* orthorhombic VCsSe₃ (C222₁): DFT-LDA theoretical band gap 0.00 eV
* monoclinic Mg₃LiKO₄ (Cm): HSE06 hybrid DFT (remark: without LO-TO splitting) highest zone-center phonon frequency 661 cm⁻¹
* tetragonal TaBiSe₄ (I4₁/a): HSE06 hybrid DFT theoretical band gap 1.05 eV
* monoclinic ZnPbBaO₂Br₂ (Cm): r2SCAN meta-GGA formation energy -1.91 eV per atom
* triclinic Bi₂Cs₂O₅ (P1): DFT (PBEsol) (remark: without LO-TO splitting) highest zone-center phonon frequency 548 cm⁻¹
* V5Zn (Cmmm): PET-OMAD-S (machine-learned potential) bulk modulus 160 GPa
* trigonal IrLiCs₂Cl₆ (P-3m1): r2SCAN meta-GGA (remark: doubtful) hole mass (harmonic mean over directions) 2.878 m_e
* monoclinic Hf₃S₄Te₂ (C2/m), ε_biax = +2% in the (100) plane: rVV10 lowest optical phonon at the zone centre (negative if imaginary) 45.41 cm⁻¹
* CdSnO3 (P21/m), -2.25% uniaxial strain along [010], other dimensions held: DFT (PBEsol) energy relative to the unstrained cell 4.910 meV/atom, uniaxial stress, positive in tension -4.750 GPa
* tetragonal PtRu₂Ta (I-4m2): HSE06 hybrid DFT volume 14.6 Å³ per atom
* half-Heusler PtDySb: r2SCAN meta-GGA net magnetic moment 1.64 μB per atom
* rhombohedral AuCuBa₂ (R3m): DFT (PBEsol) formation energy -0.35 eV per atom
* monoclinic TiIn₂F₆ (C2/m): PET-MAD-S 1.6 (machine-learned potential) formation energy -2.92 eV per atom
* tetragonal Zn₂Ca₃Ba (P4mm), with the lattice vectors of BaSr₃Zn₂: DFT (PBEsol) mean distance to the nearest neighbour 3.309 Å, mean distance from the Ca site to its first shell of neighbours 3.635 Å
* trigonal GaIn₂N₃ (P-3m1): GFN1-xTB (tight binding) volume 13.1 Å³ per atom
* hexagonal Al₃CuNiAuY₃ (P-6): optB86b-vdW density of states within about 0.2 eV of the Fermi level 0.739 states/eV per atom